r²SCAN predicts that Mg2MnAl3S8 (R-3m, No. 166) has a saturation magnetic polarisation J_s of 0.18 T and a degree of spin polarisation at the Fermi energy of 100 %. r²SCAN predicts that Mg2ScPaS6 (R3, No. 146) has a V/N of 22.0 A^3/atom. r²SCAN predicts that Ti5GaSb3 (P63/mcm, No. 193) has a Ti 3d contribution to N(E_F) in states per eV per Ti atom of 0.83, a Ga 4s contribution to N(E_F) in states per eV per Ga atom of 0.012, a Ga 4p contribution to N(E_F) in states per eV per Ga atom of 0.087, a Sb 5s contribution to N(E_F) in states per eV per Sb atom of 0.008 and a Sb 5p contribution to N(E_F) in states per eV per Sb atom of 0.068. r²SCAN gives Sr5Al2Sn5 (C2/m, No. 12) a V/N of 32.3 A^3/atom. r²SCAN predicts that Ta6FeIn (Pm-3, No. 200) (remark: metallic, and in good metals electrons carry most of the heat) has a Pugh's ratio B/G of 2.14, a longitudinal speed of sound of 4.50 km s⁻¹, a sound velocity v_T (shear mode) of 2.42 km s⁻¹, an average acoustic velocity of 2.70 km s⁻¹, a θ_Debye of 309 K and a minimum lattice contribution to the thermal conductivity of 0.77 W/(m·K). r²SCAN predicts that La3NiC4 (C2/m) (remark: metallic, and in good metals electrons carry most of the heat) has a Pugh's ratio B/G of 3.30, a longitudinal speed of sound of 4.51 km s⁻¹, a sound velocity v_T (shear mode) of 2.10 km s⁻¹, an average acoustic velocity of 2.36 km s⁻¹, a θ_Debye of 272 K and a minimum lattice contribution to the thermal conductivity of 0.72 W/(m·K). r²SCAN predicts that PdSiF6 (R-3, No. 148) has a palladium 4d occupation number per atom of 8.2, a mean energy of the filled palladium 4d states measured from the valence band edge of -1.09 eV, a silicon 3p occupation number per atom of 0.6, a mean energy of the filled silicon 3p states measured from the valence band edge of -5.79 eV, a fluorine 2p occupation number per atom of 5.6 and a mean energy of the filled fluorine 2p states measured from the valence band edge of -3.57 eV. r²SCAN gives Ce4N2Se3 (Pnma, No. 62) a conduction-band effective mass of 2.50 m_e.